Computed values

the reaction Ru(EtCp)2* + O* → Ru(EtCp)* + cyclo[C(CH2CH3)(O)CHCHCHCH]* on Ru(10-15) by r2SCAN+rVV10//rev-vdW-DF2 (remark: the same calculation in rev-vdW-DF2 missed its lab check; a much lower path may exist; only an estimate, as no saddle converged) -> activation energy relative to the separately adsorbed reactants 1.63 eV
the reaction H2O* + I* → HI* + OH* on Mo(321) by rev-vdW-DF2 (remark: this method missed its lab check) -> activation energy relative to the separately adsorbed reactants 0.89 eV